Ba substituting for Y in delafossite YCuO2 (space group R-3m) (1 in 7) was studied in LDA+U, where its calculated largest E_g near the Fermi energy equals 2.718 eV and its calculated ε(lowest unoccupied) − ε(highest occupied) equals 0.000 eV. As measured, undoped YCuO2 (phase not stated) has an optical gap of 3.5 eV.
Within r2SCAN+D4, Si35C33O2 (space group P1) (intermediate pair configuration) (remark: doubtful: the cell isn't fully relaxed) is found to have a defect–defect interaction energy (negative if attractive) of 0.093 eV.
Within LDA, a (11-20) slab of NiCo2Ru (space group P-6m2) (d_slab = 7.7 Å) is found to have a vacuum work function of 4.46 eV.
Within BEEF-vdW, a (100) slab of Al5Mn2V (space group I4/mmm) (d_slab = 9.5 Å) is found to have a vacuum work function of 4.67 eV.